Simulation summary

Crystal	Symmetry	Case	Method	Remark	Result
α-Al2O3	R-3c	silver on the aluminum site (Ag_Al), charge 0, spin 1, about C3 symmetry, nucleus: O with 3 Al at 1.82 to 1.95 Å and 1 Ag at 2.04 Å, 2.04 Å from the atom with the most spin, mean of 3 alike	HSE06	-	l = 1 component of the spin population in the atom's PAW sphere 0.157 electrons
protonolysis reaction PtF6 + HN(CH3)2 → Pt(N(CH3)2)F5 + HF in the gas phase	-	-	PBE0-D3(BJ)//ωB97X-D3(BJ)	the same calculation in ωB97M-V missed its lab check on activation energies; spin-contaminated; strong spin-orbit coupling is left out	298 K activation enthalpy for the singlet channel measured from the separated-reactant asymptote -108.3 kJ mol⁻¹